gaseous HfCl(NH2)2 (name: diamidochlorohafnium) was studied in ωB97M-V without VV10//ωB97X-D3(BJ), where its dipole moment μ equals 2.91 D.